First-principles data

At the optB88-vdW//rev-vdW-DF2 level, Si₃H₈* dissociation into SiH₃SiHSiH₃* and H* on Si-terminated Mo₃Si(110) with 14.8 preadsorbed F atoms per nm² (slab area 1.35 × 10⁻¹⁴ cm² per cell) (remark: the same calculation in rev-vdW-DF2 missed its lab check on clean surfaces' barriers; the surface itself rearranges; counts from the reactant's rearranged layer; may include a further rebuilding of the surface; it binds differently on the clean surface) shows a coverage-induced shift of the transition-state energy from its clean-surface value, both relative to the gas phase of 2.21 eV.

At the HSE06 level, the silicon-niobium pair (Si_{Zr}–Nb_{Zr}) in monoclinic ZrO₂ (charge -1, spin 1, about C1 symmetry, nucleus: Nb with 7 O at 2.15 to 2.30 Å, part of the defect and with the most spin) (remark: not checked against measurements) shows a ⁹³Nb quadrupolar coupling constant (CQ) of -28.5 MHz and an electric field gradient asymmetry parameter of 0.83.

According to HISS + one-dimensional multiphonon theory with HSE06 coupling, a chromium substitutional on aluminum in rhombohedral perovskite LaAlO₃ (net magnetization 2 μB (q = +1), 3 μB (q = 0)) (remark: the carrier changes its orbital on the way; from an extrapolated curve; depends on where the coupling is taken; such values missed their lab check badly, and real capture can be far faster) has a hole capture cross-section σp at 300 K via direct multiphonon emission, defect charge q = 0 before capture of 2.2e-16 cm².

At the transition-state theory with Eckart tunneling on r2SCAN-D4//ωB97X-D3(BJ) level, the gas-phase reaction NbF₅ + CH₃SH → Nb(CH₃S)F₄ + HF (remark: the same calculation in ωB97M-V missed its lab check on rates) shows a log₁₀ of the rate coefficient in cm³ molecule⁻¹ s⁻¹ at 100 °C in the high-pressure limit of -18.0, a log₁₀ of the rate coefficient in cm³ molecule⁻¹ s⁻¹ at 200 °C in the high-pressure limit of -16.8, a log₁₀ of the rate coefficient in cm³ molecule⁻¹ s⁻¹ at 300 °C in the high-pressure limit of -16.2 and a log₁₀ of the rate coefficient in cm³ molecule⁻¹ s⁻¹ at 400 °C in the high-pressure limit of -15.8.

According to B2GP-PLYP-D3(BJ)//ωB97X-D3(BJ), gaseous Se(NHMe)(NEtMe) (name: (ethylmethylamido)(methylamido)selenium) (remark: not checked against measurements; the ion is at best metastable) has an adiabatic ionization potential of 7.16 eV, an adiabatic electron affinity EA_ad (anion fragments into a weakly bound complex) of -0.17 eV and an anion VDE (anion is a weakly bound complex of fragments) of 2.09 eV.

At the RPBE level, Ti diffusion along the coincidence-site-lattice interface between Cu(111) and N-terminated WC-structured TaN(0001) (commensurate 4:3 interface supercell, rotated 30°, TaN strained -0.6%/-0.6%) (remark: the same calculation in r2SCAN missed its lab check; an idealized interface) shows a substitutional Ti energy relative to the most stable Ti site there of 0.05 eV and a relative energy of the substitutional Ti–vacancy pair on Cu sites, referenced to the most stable Ti state there of 0.00 eV.

According to HSE06 (partly with r2SCAN force constants) + T-matrix, Gd on Si's site in 4H-SiC in P63mc (4H polytype, quasi-cubic (k) Si site, charge -1) (remark: not checked against measurements; the defect's scattering is probably a little low; a charged defect's resonance can depend on the cell's size; from a small supercell, whose images affect the defect strongly) has a f_res,min from the phonon scattering phase shifts, sharp or broad resonance of 3.0 THz.

According to r²SCAN, an In atom (neighbours O at 2.03, 2.10, 2.11 and 2.17 Å; nearest metal Ga at 2.65 Å; 2.31 Å from the defect) at an O vacancy holding one H (charge 0; as H on metal; the missing O was bonded to 1 In and 2 Zn; nearest metals Zn at 1.7 Å, Zn at 2.0 Å, In at 2.3 Å, Zn at 3.0 Å and Zn at 3.1 Å) in amorphous In-Ga-Zn oxide (In:Ga:Zn = 1:1:2) (remark: not checked against measurements; a learned potential made the glass; this method's Ga and In couplings were 30 to 70% too small in two measured radicals; the isotropic part lacks core polarization; this form is never the stable one in HSE06) has an a_iso(¹¹⁵In) of 1551 MHz, a ¹¹⁵In hyperfine interaction along the principal axis of weakest coupling of 1473 MHz, an A_mid(¹¹⁵In) (hyperfine principal value of intermediate magnitude) of 1481 MHz and an A_max(¹¹⁵In) (hyperfine principal value of largest magnitude) of 1698 MHz.

At the HSE06 level, interstitial chlorine in clausthalite (PbSe) (remark: a lower state may be missing; the guest may have taken a host atom's site; spin-orbit coupling matters here, and is left out; this method missed its lab check) shows an E(+1/-1) - E_VBM of 0.34 eV and an E_CBM - E(+1/-1) of 0.38 eV.

At the LAK on r2SCAN geometries level, an O atom (bonded to 2 Ga and 1 Zn; 3.67 Å from the defect) at an O vacancy with two H 3.4 and 5.8 Å away (charge +2; as one H on metal and a hydroxyl; the missing O was bonded to 2 Ga and 1 Zn; the metals nearest to the vacant site are Ga at 1.7 Å, Ga at 2.0 Å, Zn at 2.2 Å, Ga at 3.3 Å and Zn at 3.4 Å) in amorphous gallium-zinc oxide (2:1 Ga:Zn) (remark: such values missed their lab check; a learned potential made the glass; includes a lasting rearrangement of the glass) shows a ¹⁷O C_Q of 5.11 MHz.

At the rev-vdW-DF2 level, the reaction Ru(chd)(CO)3* → Ru(CO)3* + chd* on Al-terminated RuAl(100) precovered with 14.9 Al per nm² (1.61 nm² cell, chd: 1,3-cyclohexadiene) (remark: this method missed its lab check on clean surfaces' barriers; the surface itself rearranges; the layer is metastable; DFT didn't follow the whole path) shows an activation energy (Ea) relative to the adsorbed reactant state of 0.40 eV.

At the harmonic transition-state theory on rev-vdW-DF2 level, adsorbed SiIOCH(CH₃)₂ splitting into adsorbed CH₃CH(CH₃)O and SiI on the C54-TiSi₂(131) slab (Si/Ti-terminated, axes a < b < c) (remark: this method missed its lab check on barriers) shows a log₁₀ of the forward rate constant kf (s⁻¹) at 200 °C of 8.9, a log₁₀ of the forward rate constant kf (s⁻¹) at 300 °C of 9.6, a log₁₀ of the forward rate constant kf (s⁻¹) at 400 °C of 10.1 and a log10 of the reverse reaction rate per site in s⁻¹ at unit coverages and 300 °C of 6.3.